According to ωB97M-V//ωB97X-D3(BJ), the ion-pair dissociation channel e⁻ + InOI → InO⁺ + I⁻ + e⁻ (gas phase, cation as loosely bound fragments) (remark: not checked against measurements) has a thermochemical threshold energy at 0 K of 7.97 eV. At the CCSD(T)//ωB97X-D3(BJ) level, the gas-phase reaction e + B(OH$_2$) → H$_2$O⁺ + B + 2e (remark: not checked against measurements; the neutral has a lower form) shows a thermochemical threshold energy at 0 K of 12.68 eV. At the ωB97M-V//ωB97X-D3(BJ) level, the F-loss channel forming GaHF⁻ in DEA to gaseous GaHF$_2$ (remark: not checked against measurements) shows a thermochemical threshold energy at 0 K of 3.67 eV. According to CCSD(T)//ωB97X-D3(BJ), the gas-phase dissociative electron attachment e⁻ + SiH3(NSi2H6) → SiH3 + NSi2H6⁻ (remark: not checked against measurements) has a thermochemical threshold energy at 0 K of 1.66 eV.